DFT results

Compound, Space group, System, Functional, Theoretical E_g [eV], expt.
ZrTiSnSe6, -, nanosheet, DFT-HSE06, 1.0, -
corundum-type Ga2O3, -, -1% biaxial strain in the (11-20) plane, HSE06@PBE, 4.1, "unstrained Ga2O3 (α, corundum, R-3c): band gap = 5.1 eV"
InAlAsP, Pmn21, -, HSE06@PBE, 2.0, -
BaZrAl4Ge4, P2/m, -0.5% biaxial strain in the (001) plane, DFT-PBEsol, 0.0, -
ordered In0.4Ga0.6P, R3m, -, r2SCAN0, 2.6, "In0.4Ga0.6P (alloy, F-43m): optical gap = 1.85 eV (continuous film 3-3.5 nm thick on GaP(111), ion-implanted and annealed, light absorption edge extrapolation)"
tetragonal PbTiO3, P4mm, -, GW (G₀W₀@PBE), 3.5, -
beta-NaS, -, +2% biaxial strain in the (0001) plane, HSE06@PBE, 2.4, -
ordered In0.875Al0.125As, Pmm2, +4.5% biaxial strain in the (001) plane, MS2, 0.0, -